{"compound": "a free-standing (101) film of 6 cation layers cut from polar orthorhombic (Pca21) HfO2", "system": "polar axis c, with 3 H2O taken up on each face and 1 × (H⁺ taken off on the positive face and H⁺ added on the negative face) per 36 Å² cell", "method": "r2SCAN+rVV10", "remark": "the same calculation in HSE06 missed its lab check; sensitive to the arrangement of H; the k-mesh can miss a band edge", "ionisation energy (from the bulk band edge, polarization's positive face) [eV]": 5.39, "ionisation energy (from the bulk band edge, polarization's negative face) [eV]": 5.57}
{"compound": "a free-standing (001) film of 2 cation layers cut from tetragonal (P42/nmc) ZrO2", "system": "indexed on a 3.6 × 3.6 × 5.2 Å cell, with 2 H2O taken up on each face per 26 Å² cell", "method": "HSE06 on r2SCAN+rVV10 geometries", "remark": "not checked against measurements; the film left that phase as it relaxed, and what it became depends on the search; sensitive to the arrangement of H; the k-mesh can miss a band edge", "ionisation energy (mean of both faces) [eV]": 6.54, "electron affinity (mean of both faces) [eV]": 0.82, "computed band gap (counting any surface states) [eV]": 5.71}
{"compound": "freestanding Hf0.5Zr0.5O2 membrane with (110) faces and 4 cation layers, derived from the tetragonal P42/nmc polymorph", "system": "indexed on a 3.6 × 3.6 × 5.2 Å cell, Hf and Zr in alternate planes, in-plane lattice relaxed, with areas as cut, bare, held to its symmetry", "method": "HSE06 on r2SCAN+rVV10 geometries", "remark": "not checked against measurements; keeps its phase only while its symmetry is held; the k-mesh can miss a band edge", "ionisation energy (mean of both faces) [eV]": 8.36, "electron affinity (mean of both faces) [eV]": 3.78, "computed band gap (counting any surface states) [eV]": 4.58}